Computed values

wurtzite GaN with Mg on 16.7% of the cation sites and Hf on 16.7% of the cation sites, (0001) film at +2% biaxial strain, one quasi-random Ga32Mg8Hf8N48 cell, uniform polarization reversal through the layered hexagonal structure; r2SCAN+rVV10; average relative displacement of anions and cations on polarization reversal 1.107 angstrom; average effective charge carried by an anion during switching -3.08 e
initially bare Mo(110), then modified (added F: 1.2 per nm²), recoil ejection of MoF from the surface, kick along the outward normal to the group MoF as a whole with ligands that it shared with its neighbours, which has 10 Mo-Mo and 2 F-Mo bonds to the surface and whose Mo lies 1.48 Å below the highest atom, 0.84 nm² cell at 0 K, one trajectory after a recoil of 9.008 eV; r2SCAN molecular dynamics; maximum retarding force on the recoiling MoF fragment 3.48 eV/Å; MoF displacement along the outward normal at peak force 0.72 angstrom; MoF exit angle relative to the normal as it clears the surface 14 °; parallel kinetic energy E_∥ of MoF on clearing the surface 0.03 eV; rotation-vibration kinetic energy of the MoF fragment as it breaks free of the surface 0.37 eV; E_kin of the slab at the instant the ejected MoF clears the surface 0.28 eV
(110)-oriented GaP surface, otherwise free of adsorbates, reaction AsH2* → AsH* + H* (decomposition of an adsorbed fragment; the group's H moves to a surface P atom that is three or more bonds from its site, and its As atom bonds to a surface P atom that is three or more bonds from its site) at two bonded surface atoms (Ga-AsH2 and P-H), computational cell spanning 1.25 nm^2; r2SCAN+rVV10 (remark: the saddle may be that of another motion; so low a frequency is only rough); lower bound on the magnitude of the TS imaginary frequency 115 cm^-1
ruthenium-doped 2H-MoSe2 (P63/mmc) at a doping level of 6.7×10²⁰ atoms/cm³ (4.17% Mo-site substitution), bulk van der Waals crystal, ordered neutral dopants, lattice fixed at undoped-host r2SCAN+rVV10 values, mm2 (C2v) site, without spin-orbit coupling; TASK on r2SCAN+rVV10 geometries (remark: not checked against measurements; another form is close in energy, and other methods may prefer it); theoretical mean energy of the second-lowest impurity band in the gap above the valence band edge 1.11 eV; theoretical second-lowest in-gap impurity band bottom above the VBM 0.99 eV; theoretical highest energy of the second in-gap impurity band from the bottom above the top of the valence band 1.18 eV; filling fraction of the second-lowest in-gap impurity band 0.0 %; Ru site projection of the second-lowest in-gap defect band 24 %; projection onto Ru's neighbours of the second-lowest in-gap impurity band 12 %
chlorinated m-HfO2(-111) with 9.2 Cl/nm², ligand transfer Cl* + HBr → Br* + HCl, which hands Br to a top Hf atom (originally bonded to 4 O and 3 Cl), in-plane supercell area: 1.31 nm2; ωB97M-V//r2SCAN+rVV10 (remark: r2SCAN+rVV10 missed its lab check on barriers; a lower path may exist; includes the strain of a crowded layer); activation energy from the adsorbed state 1.76 eV; energy of the TS referenced to the separated reactants 1.52 eV; highest overall barrier between any state and a later state, with the desorption step counted 1.76 eV
Si22C22O33H66 model of organosilicate glass (SiCOH) with a methyl-to-silicon ratio of 1, one NO molecule; PBE0-D3(BJ) on r2SCAN+rVV10 geometries (remark: not checked against measurements; the glass is a bond-switching model; the search can miss sites where the gas takes an electron or reacts); dissolution energy at the most favourable site (referenced to the free gas, negative for binding, 5-cell median) -0.21 eV
CTa (Fm-3m), (111)[11-2] shear loading, all other σ_ij = 0; DFT (r2SCAN); lowest Christoffel eigenvalue ρv² over all propagation directions at 10.5% shear strain 159.1 GPa
Si, Na interstitial defect (Na_i), charge +1, Td symmetry, local vibrational mode: the only one, mostly of atoms other than the defect's Na, 3-fold degenerate; PBEsol at r2SCAN's lattice (remark: may depend on the cell's size and k-points); ω_harm 517 cm^-1
interstitial metal impurity, Y, in hydrogenated amorphous Si with 10 at.% H, E_F − E_VBM = E_g/2; HSE06 on r2SCAN geometries (remark: not checked against measurements; a learned potential made the glass); ground-state charge state 1 e
Si2H6 adsorbed on the Si-terminated (10-12) face of NbSi2 after preadsorption of 7.8 CH3O species per nm², periodic surface cell of 1.53 square nanometres; RPBE//rev-vdW-DF2 (remark: the same calculation in rev-vdW-DF2 missed its lab check on clean surfaces; the surface itself rearranges; an adsorbed state may be short-lived; it may split as it lands); E_ads (negative if bound) 0.14 eV
amorphous oxide of In and Zn in the atomic ratio 1:2, O atom (neighbours Zn at 1.96 Å (which has 4 O), Zn at 2.09 Å (4 O), In at 2.19 Å (6 O), In at 2.21 Å (6 O)), no defects, quench #3, broadening = 1 eV, energy calibrated to expt. ZnO peak; r2SCAN with a full core hole (remark: such values missed their lab check; a learned potential made the glass); oxygen K-edge XAS onset (0.25 Mb cross-section threshold) 531.85 eV; centroid energy of the O K-edge absorption spectrum between 528 and 548 eV 538.45 eV; O K-edge XANES peak energy (peak 1 of 2) 534.0 eV; energy of the 2nd of 2 maxima in the oxygen K-edge X-ray absorption spectrum 538.6 eV
gas-phase ion-pair formation e⁻ + SbH(NEtMe)2 → Sb(NEtMe)2⁺ + H⁻ + e⁻; PBE0-D3(BJ)//ωB97X-D3(BJ) (remark: not checked against measurements); E_th (thermochemical, 0 K) 7.90 eV
amorphous mixed oxide of indium, gallium and zinc in the atomic proportions 10:1:1, Zn atom (neighbours O at 2.09, 2.11, 2.13, 2.17 and 2.40 Å; H at 1.78 Å; nearest metal Zn at 2.78 Å; 1.78 Å from the defect) at interstitial H (charge -1; as H on metal; nearest metals Zn at 1.8 Å, In at 1.9 Å, In at 2.9 Å, In at 3.3 Å and In at 3.4 Å); DFT (r2SCAN) (remark: not checked against measurements; a learned potential made the glass; the structure isn't a minimum in HSE06; usually not the lowest form at this charge; without the cell's charged background, about 0.2 eV higher per unit of positive charge; with the core hole its sign may differ); initial-state Zn 1s core-level shift (CLS) from the mean Zn binding energy in the defect-free film -0.09 eV; initial-state Zn 1s core-level binding energy shift relative to the same atom in the defect-free structure -0.09 eV
AlN (P63mc), ordered alloy with C on 1 of 8 Al sites, wurtzite structure, neutral Al7CN8 cell of symmetry Cm, in shear on (10-10) along [-12-10], other stresses relaxed; DFT (r2SCAN) (remark: the cell distorts with no load, and only one orientation of that was followed); net magnetisation per cell of 16 atoms at 0% shear deformation 1 Bohr magnetons; net magnetisation per cell of 16 atoms at 1.4% shear deformation 1 Bohr magnetons; net magnetisation per cell of 16 atoms at 3.5% shear deformation 1 Bohr magnetons; net magnetisation per cell of 16 atoms at 7% shear deformation 1 Bohr magnetons; net magnetisation per cell of 16 atoms at 10.5% shear deformation 1 Bohr magnetons; net magnetisation per cell of 16 atoms at 14% shear deformation 1 Bohr magnetons
AsGa, Be-S pair (Be_Ga–S_As), charge state 0, C_3v symmetry; RPBE at r2SCAN's lattice; length of the Be–S bond at the defect center in a supercell of 64 lattice sites with single-k-point sampling 2.227 angstrom
low-density amorphous structure of InGaZnO4 at 5.53 grams per cubic centimetre, O atom (bonded to 2 Ga and 1 Zn; 3.30 Å from the defect) at an O vacancy (charge 0; the missing O was bonded to 2 In and 2 Ga; nearest metals Ga at 1.8 Å, In at 1.9 Å, Ga at 2.4 Å, In at 2.6 Å and Ga at 3.4 Å); HSE06 on r2SCAN geometries (remark: such values missed their lab check; a learned potential made the glass); ¹⁷O quadrupole coupling constant (C_Q) 4.76 MHz
Ru(C2H5)F4* → RuF4* + C2H5* on Al/Ru-terminated RuAl(110); harmonic transition-state theory on rev-vdW-DF2 (remark: this method missed its lab check on barriers; only an estimate, as no saddle converged); 200 °C forward rate constant, log10(k/s⁻¹) -0.5; 300 °C forward rate constant, log10(k/s⁻¹) 1.9; 400 °C forward rate constant, log10(k/s⁻¹) 3.6; log10 of the site-normalized backward rate constant in s⁻¹ at unit coverages, 300 °C -1.5
gaseous MgMe(NH2), name: amido(methyl)magnesium; binary-encounter-Bethe (BEB) theory on G0W0 levels//ωB97X-D3(BJ) (remark: not checked against measurements); ionization rate constant K_iz for Maxwellian electrons at T_e = 2 eV 4.6e-16 m³/s; ionization rate constant K_iz for Maxwellian electrons at T_e = 3 eV 3.1e-15 m³/s; ionization rate constant K_iz for Maxwellian electrons at T_e = 5 eV 1.7e-14 m³/s; ionization rate constant K_iz for Maxwellian electrons at T_e = 10 eV 7.8e-14 m³/s
Ru (P63/mmc), (0001) cleavage through a layer of substitutional Ta on Ru sites, Ta coverage of the plane 15.79 atoms nm⁻² or 1 per primitive 1×1 cell, no net cell charge, cleavage through a 2.13 Å interlayer gap; DFT (r2SCAN) (remark: may be of another magnetic state); rigid decohesion energy at an opening of 0.25 Å 0.420 J m-2; rigid decohesion energy at an opening of 0.45 Å 1.105 J m-2; rigid decohesion energy at an opening of 0.57 Å 1.566 J m-2; rigid decohesion energy at an opening of 0.65 Å 1.875 J m-2; rigid decohesion energy at an opening of 0.9 Å 2.787 J m-2; rigid decohesion energy at an opening of 1.4 Å 4.158 J m-2
cluster of 5 Sn atoms on a 1L h-BN sheet, unreacted with the surface; DFT-PBEsol (remark: the same calculation in r2SCAN+rVV10 missed its lab check); energy change on going from the flat-lying to the heaped or upright form -1.06 eV
isolated Bi adatom at a close-packed step edge of Nb(110); RPBE (remark: the slab's magnetism may be an artefact); step attachment energy at the ascending step edge, relative to the terrace (negative if bound to the step) -0.701 eV
clean aluminum (111) surface, reaction Me* → CH2* + H* (ligand's decomposition on a metal; following CH4 → Me* + H), 1.10 nm² simulation cell; rev-vdW-DF2//r2SCAN+rVV10 (remark: not checked against measurements); reaction energy ΔE 0.90 eV
metathesis reaction Mo(C2H5)Cl3 + Zn(C2H5)2 → Mo(C2H5)2Cl2 + Zn(C2H5)Cl in the gas phase; ωB97X-D3(BJ); ΔS_rxn at 298 K and 1 bar -32.1 J/(mol K); ΔZPVE from reactants to products 3.6 kJ/mol
the reaction Al(C2H5)3* → Al(C2H5)2* + C2H5* on Al-terminated γ-TiAl(110) precovered with 7.3 Br per nm², 1.37 nm² cell; rev-vdW-DF2 (remark: this method missed its lab check on clean surfaces' barriers; the surface itself rearranges; the layer has a lower arrangement that the search missed; the saddle has no imaginary mode on a rigid slab; may include a further rebuilding of the surface; the saddle is mainly another motion than the bond's breaking); activation energy from the adsorbed reactant 0.40 eV